DFT results

With DFT-PBEsol, we obtain for a (001)-oriented anatase-type IrO2 surface (t_film = 4.8 Å) a surface energy of 1.46 J/m².
Calculations on a (010) slab of orthorhombic GaAlN2 (gallium aluminum nitride) [Pmc2_1, No. 26] (t_film = 11.0 Å) with DFT-PBEsol (remark: doubtful: it includes the strain energy of another functional's geometry) yield a surface energy of 1.91 J/m².